PET-OMAD-S (machine-learned potential) run on C2 Ge7 Sn1 [I-4m2, No. 119], neutral Ge-on-C antisite, 50-atom supercell, referenced to the pure elements finished: E_form = -2.44 eV
r2SCAN run on B2 Ga1 V5 [I4/mcm, No. 140], neutral vacant vanadium site (14-fold site), 32-atom supercell, referenced to the pure elements finished: E_form = 3.22 eV
r2SCAN run on SrIrRh2Ga4 [R-3m], neutral Ir vacancy, 32-atom cell, from the pure elements finished: E_form = 0.60 eV
r2SCAN+SOC run on CdHg3Zn4Te8 [Pmm2], neutral Zn vacancy (site 1 of 3), 32-atom cell, from the pure elements (remark: doubtful: it includes the strain energy of another functional's geometry) finished: E_form = 2.09 eV
HSE06 run on Mg2LaSi2 [P4/mmm], neutral Si vacancy, 40-atom cell, from the pure elements (remark: doubtful: it includes the strain energy of another functional's geometry) finished: E_form = 1.29 eV
r2SCAN run on LaCoBC [P4/nmm], neutral B vacancy, 32-atom cell, from the pure elements finished: E_form = -0.75 eV
r2SCAN run on Mg1 S5 Se1 Zn5 [Cm, No. 8], neutral Mg-on-Zn antisite (site 3 of 5), 36-atom supercell, referenced to the pure elements finished: E_form = -1.23 eV
HSE06 run on Bi2OS2 [Cmc21], neutral S vacancy (9-fold site), 30-atom cell, from the pure elements (remark: doubtful: it includes the strain energy of another functional's geometry) finished: E_form = 2.14 eV
BEEF-vdW run on Hf1 N4 Sc1 Zr2 [P2/m, No. 10], neutral Hf-on-Sc antisite, 32-atom supercell, referenced to the pure elements (remark: doubtful: it includes the strain energy of another functional's geometry) finished: E_form = 0.58 eV
PBEsol run on Na2WO4 [Fd-3m], neutral Na vacancy, 28-atom cell, from the pure elements finished: E_form = 5.13 eV
optPBE-vdW run on TiPdGe [P-6m2], neutral Ti-on-Pd antisite, 36-atom cell, from the pure elements (remark: doubtful: it includes the strain energy of another functional's geometry) finished: E_form = 1.20 eV
r2SCAN run on In1 Mg1 Sc2 [Pmmm, No. 47], neutral vacant In site, 32-atom supercell, referenced to the pure elements finished: E_form = 2.72 eV
HSE06 run on Al4 As3 P1 [I-42m, No. 121], neutral Al-on-As antisite (site 2 of 2), 64-atom supercell, referenced to the pure elements (remark: doubtful: it includes the strain energy of another functional's geometry) finished: E_form = 4.22 eV
r2SCAN run on Al7 As6 In1 P2 [R3m, No. 160], neutral vacant Al site (site 7 of 7), 48-atom supercell, referenced to the pure elements finished: E_form = 4.70 eV
SevenNet-l3i5 (machine-learned potential) run on Cs1 Cu1 Se3 U1 [Cmcm, No. 63], neutral vacant Se site (4-fold site), 36-atom supercell, referenced to the pure elements finished: E_form = 2.94 eV
MACE-MPA-0 (machine-learned potential) run on Cr1 Mn1 Rh6 [P-6m2, No. 187], neutral Cr-on-Rh antisite (site 2 of 2), 24-atom supercell, referenced to the pure elements finished: E_form = 0.07 eV
PET-OMat-S (machine-learned potential) run on Al1 Au2 Pd5 [I4/mmm, No. 139], neutral vacant Pd site (next to 4 Al and 8 Pd), 32-atom supercell, referenced to the pure elements finished: E_form = 0.89 eV
MACE-MPA-0 (machine-learned potential) run on Li2 Mg1 O4 Ru1 [P2/m, No. 10], neutral Li self-interstitial, 32-atom supercell, referenced to the pure elements (remark: doubtful) finished: E_form = -0.76 eV
PBEsol+D3(BJ) run on Al3 Ga2 In1 P6 [P3m1, No. 156], neutral vacant P site (next to 3 Al and 1 Ga), 48-atom supercell, referenced to the pure elements (remark: doubtful: it includes the strain energy of another functional's geometry) finished: E_form = 4.06 eV
PBEsol run on Sn1 Ti1 V2 [P4_2/mmc, No. 131], neutral Sn-on-Ti antisite, 32-atom supercell, referenced to the pure elements finished: E_form = 1.09 eV
PET-OMat-S (machine-learned potential) run on As1 Bi1 Rh2 [P2_1/c, No. 14], neutral vacant As site, 32-atom supercell, referenced to the pure elements finished: E_form = 2.51 eV
MACE-MPA-0 (machine-learned potential) run on Ag3 In6 Sr2 [P31m, No. 157], neutral H in an interstitial position, 33-atom supercell, referenced to the pure elements finished: E_form = 0.30 eV
PET-MAD-S 1.6 (machine-learned potential) run on Y6As3TeS2 [C2/m], neutral S vacancy, 36-atom cell, from the pure elements finished: E_form = 4.69 eV
HSE06 run on Ta6CrAlC4 [P-6m2], neutral Cr vacancy, 48-atom cell, from the pure elements (remark: doubtful: it includes the strain energy of another functional's geometry) finished: E_form = -2.08 eV